Crystal  Space group  System  Method  Remark  Result  lab value
B2 Nb4 Sn1 Te1  P-6m2  +2.4% uniaxial strain along [11-20], other dimensions held  DFT-PBEsol  -  density of states N(E) averaged over approximately EF ± 0.2 eV 0.414 states/eV per atom; E_strain 6.625 meV/atom; uniaxial tensile stress (negative in compression) 5.542 GPa  -
iron nitride (FeN4)  P-1  -3% biaxial strain in the (001) plane  vdW-DF  -  mean atomic volume 7.6 Å³/atom  -
Al2 B2 Ga1 P5  R3m  -  DFT-PBEsol  -  average electron effective mass 0.40 m_0  -
sodium calcium lanthanum fluoride (NaCaLaF6)  P3  -  SCAN  doubtful: it includes the strain energy of another functional's geometry  formation energy from the elements -4.07 eV atom⁻¹  -
barium lutetium telluride (BaLuTe2)  R-3m  -  DFT-PBEsol  -  single-crystal elastic constant C13 40.97 GPa; single-crystal elastic constant C33 73.60 GPa; single-crystal elastic constant C44 43.94 GPa; direction-averaged Drude plasma frequency 3.989 eV; in-plane Drude plasma frequency 4.146 eV; c-axis Drude plasma frequency 3.655 eV  -
Y2C electride  -  +0.8% biaxial strain in the (0001) plane  PET-OMAD-S (machine-learned potential)  -  lowest zone-center optical phonon frequency (negative if imaginary) 127.7 cm-1  -
AlGaSe2  Cm  -  DD-PBE0  -  calculated energy gap 2.54 eV  -
strontium lanthanum lead oxide (SrLa2PbO6)  R-3  on the lattice of SrLa2SnO6  r2SCAN+rVV10  -  calculated lowest direct band-gap energy E_dir 4.020 eV  -
Ba-Sr-Mg compound BaSr2Mg  Fm-3m  -  PET-OMat-S (machine-learned potential)  -  bulk modulus B 14 GPa  -
Hf1 Pt3 S3 Se5  Pm  -  r2SCAN+D3(BJ)  -  mean atomic volume 21.7 Å³/atom  -
C3 Ge1 Mo1 Ti1  P3m1  -0.8% biaxial strain in the (0001) plane  PET-MAD-S 1.6 (machine-learned potential)  -  mean atomic volume 12.6 Å³/atom  -
copper tin silicide (Cu5SnSi)  P4/mmm  -  SevenNet-0 (machine-learned potential)  -  mean atomic volume 14.3 Å³/atom  -
Ta-V-Ti-Ga compound TaVTi4Ga2  I4/mmm  -2% biaxial strain in the (001) plane  DFT-PBEsol  -  density of states N(E) averaged over approximately EF ± 0.2 eV 1.171 states/eV per atom; near-EF spin polarization -0.32 %; largest atomic spin magnetic moment 0.739 μ_B; E_strain 2.600 meV/atom; direction-averaged in-plane stress σip (positive for tension) -1.485 GPa  -
Cd-Mn-Sn compound CdMnSn  P4/nmm  -  LDA (VWN)  not the ground state  net spin moment 0.00 Bohr magnetons per atom  -
Bi1 Sc3 Se1 Te5  Cm  +1% biaxial strain in the (100) plane  rVV10  -  lowest zone-center optical phonon frequency (negative if imaginary) 41.17 cm-1  -
cesium copper bismuth chloride (CsCu2BiCl6)  R-3  at 1 GPa  DFT (LDA)  -  mean atomic volume 29.3 Å³/atom  -
C1 Si6 Sn3  Imm2  at 2 GPa  DFT-r2SCAN  -  first-shell Sn bond distance (max.) 2.548 Å; volumetric strain -2.310 %  -
MgHgTe2  Pmn21  on the lattice of MgCdTe2  DFT-HSE06  -  calculated energy gap 1.30 eV  -
V-Cu compound V2Cu  Fmmm  on the lattice of V2Pd  DFT (LDA)  -  density of states N(E) averaged over approximately EF ± 0.2 eV 1.011 states/eV per atom; ⟨vF⟩ 2.909 10⁵ m/s  -
Al3 As1 Sb2  I-4m2  +1.5% uniaxial strain along [001]  r2SCAN+rVV10  -  E_strain 1.226 meV/atom; uniaxial tensile stress (negative in compression) 0.988 GPa  -
scandium indium nitride (ScInN2)  Pmmn  -2% uniaxial strain along [001]  DFT-HSE06  -  calculated energy gap 3.01 eV  -
Br1 Cl2 F4 I1 K4  Amm2  -  PET-OMAD-S (machine-learned potential)  -  mean atomic volume 23.5 Å³/atom  -
vanadium cobalt arsenide (VCoAs)  P4/nmm  -  DFT-r2SCAN  -  D_calc 7.856 g/cm^3; average nearest-neighbor distance 2.440 Å; unit-cell edge length a 3.546 Å; lattice constant c 6.214 Å; average distance from the Co site to its 9 nearest neighbors 2.539 Å  -
Hf4 S5 Se3  P3m1  -  r2SCAN+rVV10  doubtful: it includes the strain energy of another functional's geometry  formation energy from the elements -1.76 eV atom⁻¹  -
Zr8Pd  I4/mmm  -  SG4  -  mean atomic volume 21.1 Å³/atom  -
1T-CrSe2  -  -  DFT-HSE06  -  net spin moment 0.80 Bohr magnetons per atom  -
C1 Ga3 N3 Sn1  Pm  -  r2SCAN+D3(BJ)-ATM  without LO-TO splitting  ω_max(Γ) 751 cm-1  -
TiCo2Al2  I4/mmm  at 6 GPa  DFT-r2SCAN  doubtful; without LO-TO splitting  ω_max(Γ) 350 cm-1  -
B1 Cu1 Hg2 S4  I-4  -  DFT-r2SCAN  -  lowest zone-center optical phonon frequency (negative if imaginary) 34.89 cm-1  -
rutile SnO2  P42/mnm  -  RS-DDH  -  calculated lowest direct band-gap energy E_dir 3.212 eV  band gap = 3.5 eV (approximate)
lead niobium oxide (PbNb2O6)  C2/m  -  vdW-DF2  -  lowest zone-center optical phonon frequency (negative if imaginary) 55.97 cm-1  -
Al2 As2 In1 P1  Immm  -  DFT-PBEsol  -  mean atomic volume 18.8 Å³/atom  -